DFT results

## KMgMoF₆ (Pmma, #51)
r2SCAN results
calculated least direct gap: 2.97 eV

## CoFeVO₅ (C2/c, #15)
r2SCAN results
calculated least direct gap: 1.03 eV

## ThMn₄As₄ (P2/m, #10)
HSE06 results
calculated least direct gap: 0.19 eV

## Ba₂SrIrO₆ (R3̄, #148)
r2SCAN results
calculated least direct gap: 0.83 eV

## KTlPb₂S₃ (C2, #5)
HSE06 results
calculated least direct gap: 1.87 eV

## Ca₂EuNbO₆ (R3, #146)
r2SCAN results
calculated least direct gap: 0.80 eV

## Rb₂Ac₃AsS₄ (P6₃/mmc, #194)
HSE06 results
calculated least direct gap: 2.08 eV

## KAgS (Fddd)
HSE06 results
calculated least direct gap: 2.88 eV